initial complex of MoCl5 with Al(CH3)3 on the gas-phase ligand-exchange pathway to Mo(CH3)Cl4 + Al(CH3)2Cl, doublet; PBE0-D3(BJ)//ωB97X-D3(BJ) (remark: not checked against measurements); H_rel (298 K, separated reactants as zero): -37.4 kJ mol⁻¹
initial complex formed by RhCl(CO)2 and Si2Cl6 en route to Rh(SiCl3)(CO)2 and SiCl4 via gas-phase silylation, singlet; PW6B95-D3(BJ)//ωB97X-D3(BJ) (remark: not checked against measurements); H_rel (298 K, separated reactants as zero): -69.0 kJ mol⁻¹
reactant complex of the gas-phase ligand exchange Ni(tmeda)Cl2 + SiH2Cl2 → NiH(tmeda)Cl + SiHCl3, triplet; tmeda: tetramethylethylenediamine; r2SCAN-D4//ωB97X-D3(BJ) (remark: not checked against measurements); H_rel (298 K, separated reactants as zero): -20.1 kJ mol⁻¹
the reactant complex of the gas-phase ligand exchange NbBr5 + Al(CH3)3 → Nb(CH3)Br4 + Al(CH3)2Br, singlet; r2SCAN-D4//ωB97X-D3(BJ) (remark: not checked against measurements); H_rel (298 K, separated reactants as zero): -26.1 kJ mol⁻¹
reactant complex of the gas-phase protolysis Co(tmeda)Cl2 + HCOOH → Co(tmeda)(HCOO)Cl + HCl, quartet; tmeda: tetramethylethylenediamine; ωB97M-V//ωB97X-D3(BJ) (remark: not checked against measurements); H_rel (298 K, separated reactants as zero): -58.5 kJ mol⁻¹
reactant complex of the gas-phase insertion WH2Cp2 + SiCl2 → WH(SiHCl2)Cp2, singlet; ωB97M-V//ωB97X-D3(BJ) (remark: not checked against measurements); H_rel (298 K, separated reactants as zero): -65.9 kJ mol⁻¹
reactant-side complex along the gas-phase abstraction path from PtCl2(CO)2 + SiCl3 to PtCl(CO)2 + SiCl4, doublet; r2SCAN-D4//ωB97X-D3(BJ) (remark: not checked against measurements; strong spin-orbit coupling is left out); H_rel (298 K, separated reactants as zero): -60.5 kJ mol⁻¹
gas-phase TiI4 + SiH2 → Ti(SiH2I)I3 insertion intermediate, singlet, with both the old and the new bonds; ωB97M-V//ωB97X-D3(BJ) (remark: not checked against measurements); H_rel (298 K, separated reactants as zero): -125.6 kJ mol⁻¹
the reactant complex of the gas-phase reaction Hf(CH3O)3Cp + Si(OH)(NH2)3 → Hf(OSi(NH2)3)(CH3O)3 + CpH, singlet; second reactant: a molecular model of a silanol on nitride; surface modeled: silicon nitride; ωB97M-V//ωB97X-D3(BJ) (remark: not checked against measurements); H_rel (298 K, separated reactants as zero): -69.3 kJ mol⁻¹
product complex of the gas-phase ligand exchange RhCl(CO)2 + Al(N(CH3)2)3 → Rh(N(CH3)2)(CO)2 + Al(N(CH3)2)2Cl, singlet; r2SCAN-D4//ωB97X-D3(BJ) (remark: not checked against measurements); H_rel (298 K, separated reactants as zero): -292.4 kJ mol⁻¹
pre-reaction complex of the gas-phase protolysis RhCl(CO)2 + HN(CH3)2 → Rh(N(CH3)2)(CO)2 + HCl, singlet; PW6B95-D3(BJ)//ωB97X-D3(BJ) (remark: not checked against measurements); H_rel (298 K, separated reactants as zero): -162.0 kJ mol⁻¹
intermediate of the gas-phase ligand exchange Al(CH3CH(CH3)O)(CH3)2 + AlH3 → AlH(CH3)2 + AlH2(CH3CH(CH3)O), singlet, with both the old and the new bonds; PBE0-D3(BJ)//ωB97X-D3(BJ) (remark: not checked against measurements); H_rel (298 K, separated reactants as zero): -195.5 kJ mol⁻¹
the reactant complex of the gas-phase oxidative addition Ir(MeCp) + CH3OH → IrH(CH3O)(MeCp), triplet; r2SCAN-D4//ωB97X-D3(BJ) (remark: not checked against measurements; strong spin-orbit coupling is left out); H_rel (298 K, separated reactants as zero): -103.4 kJ mol⁻¹
the reactant complex of the gas-phase ligand exchange NbI5 + AlCl3 → NbClI4 + AlCl2I, singlet; r2SCAN-D4//ωB97X-D3(BJ) (remark: not checked against measurements); H_rel (298 K, separated reactants as zero): -56.2 kJ mol⁻¹
prereaction complex for SiCl3(CH2CH2CH3)(g) + HOSiH2OSiH2OH(g) → SiCl2(CH2CH2CH3)(OSiH2OSiH2OH)(g) + HCl(g), singlet; second reactant: a molecular model of a pair of neighbouring silanols; surface modeled: silica; PBE0-D3(BJ)//ωB97X-D3(BJ) (remark: not checked against measurements); H_rel (298 K, separated reactants as zero): -26.7 kJ mol⁻¹
post-reaction complex of the ligand exchange MoOCl4 + AlH(CH3)2 → MoH(O)Cl3 + Al(CH3)2Cl in the gas phase, singlet; ωB97M-V//ωB97X-D3(BJ) (remark: not checked against measurements); H_rel (298 K, separated reactants as zero): -200.2 kJ mol⁻¹
prereaction complex for gas-phase formation of MoO(OOSi(OSiH3)3)Cl3 and HCl from MoOCl4 and Si(OOH)(OSiH3)3, singlet; second reactant: a molecular model of a hydroperoxide; surface modeled: silica; PW6B95-D3(BJ)//ωB97X-D3(BJ) (remark: not checked against measurements); H_rel (298 K, separated reactants as zero): -58.5 kJ mol⁻¹
reactant complex of the gas-phase protolysis Rh(acac)(cod) + N2H4 → Rh(NH2NH)(cod) + Hacac, singlet; Hacac: acetylacetone (enol), acac: acetylacetonate, cod: 1,5-cyclooctadiene; ωB97M-V//ωB97X-D3(BJ) (remark: not checked against measurements); H_rel (298 K, separated reactants as zero): -27.3 kJ mol⁻¹
the reactant complex of the gas-phase abstraction NiCl2 + CH3 → NiCl + CH3Cl, doublet; PBE0-D3(BJ)//ωB97X-D3(BJ) (remark: not checked against measurements; spin-contaminated); H_rel (298 K, separated reactants as zero): -113.5 kJ mol⁻¹
intermediate of the gas-phase ligand exchange Ru(MeCp)2 + AlH3 → RuH(MeCp) + AlH2(MeCp), singlet, with both the old and the new bonds; r2SCAN-D4//ωB97X-D3(BJ) (remark: not checked against measurements); H_rel (298 K, separated reactants as zero): -40.5 kJ mol⁻¹
reactant complex of the gas-phase oxidative addition Ir(C2H4)(acac) + HCl → IrH(C2H4)(acac)Cl, singlet; acac: acetylacetonate; PW6B95-D3(BJ)//ωB97X-D3(BJ) (remark: not checked against measurements); H_rel (298 K, separated reactants as zero): -88.8 kJ mol⁻¹
reactant complex of the gas-phase abstraction Ni(EtCp)2 + H → Ni(cyclo[C(CHCH3)CHCHCHCH])(EtCp) + H2, doublet; ωB97M-V//ωB97X-D3(BJ) (remark: not checked against measurements); H_rel (298 K, separated reactants as zero): -68.7 kJ mol⁻¹
product complex of the gas-phase protolysis Ni(CH2CHCH2)Cp + HCl → NiCpCl + CH3CHCH2, singlet; r2SCAN-D4//ωB97X-D3(BJ) (remark: not checked against measurements); H_rel (298 K, separated reactants as zero): -97.9 kJ mol⁻¹
gas-phase oxidative-addition intermediate (reactants RhCl(PF3)2 + H2, product RhH2Cl(PF3)2), singlet, with both the old and the new bonds; PBE0-D3(BJ)//ωB97X-D3(BJ) (remark: not checked against measurements); H_rel (298 K, separated reactants as zero): -45.7 kJ mol⁻¹